First-principles data

compound	case	method	remark	result
borophosphosilicate glass with three B and two P to 14 Si (modelled as Si28B6P4O75)	reaction Si-O + HCl → Si-Cl + H-O of one molecule with one Si-O bond, at one 1.61 Å bond picked for a low transition state, with the attacked Si bonded to 4 O, and the leaving O to 2 Si at an angle of 140° to the bond	PBE0-D3(BJ) on r²SCAN+rVV10 geometries	the glass is a bond-switching model	calculated Γ-point band gap of the cell before the molecule is introduced 7.63 eV; calculated E_g(Γ) of the cell in the reactant complex 7.72 eV
Co(0001) (clean surface)	surface Co atom (bonded to 9 Co, and to S of the adsorbate; 0.1 Å above the adsorbate-free surface's top heavy atom; one of 2 alike) beside intact adsorbed PhSH, surface coverage 1.19 nm⁻²	r²SCAN+rVV10	at best metastable, as a reacted form is lower	Co-Co bond length (min) 2.40 angstrom; longest Co-Co bond distance 2.54 angstrom; Co–S bond length to the adsorbate 2.23 angstrom